Simulation summary

Compound	Symmetry	Functional	⟨ωp⟩ [eV]
fluorite-type Al2Au	-	r2SCAN, from the Fermi surface	7.77
Heusler AlNbCo2	-	r2SCAN, from the Fermi surface	3.03
Sc2Rh3In	P-3m1	r2SCAN, from the Fermi surface	2.14
Hf2Co2Ga	Immm	r2SCAN, from the Fermi surface	3.87
AlMnFe2	I4/mmm, no. 139	r2SCAN, from the Fermi surface	2.34
Co3Fe2Si	P-3m1, no. 164	r2SCAN, from the Fermi surface	5.55
Heusler GaNi2Sc	-	r2SCAN, from the Fermi surface	5.39
Zn3Ir4Si	Im-3m, no. 229	r2SCAN, from the Fermi surface	6.02
Ga5Co6Fe	Cmmm, no. 65	r2SCAN, from the Fermi surface	3.75
Mn4Al11	P-1	r2SCAN, from the Fermi surface	2.46
Ir3Cr	Pm-3m, no. 221	r2SCAN, from the Fermi surface	7.48
Zn3Cu2Sr	Cmcm, no. 63	r2SCAN, from the Fermi surface	4.52
Al5Mn2Sc	I4/mmm, no. 139	r2SCAN, from the Fermi surface	2.86
D023 Al3Hf	-	r2SCAN, from the Fermi surface	4.66
Ga4CdRh5	P4/mmm, no. 123	r2SCAN, from the Fermi surface	4.61
CsCl-type CuSc	-	r2SCAN, from the Fermi surface	5.60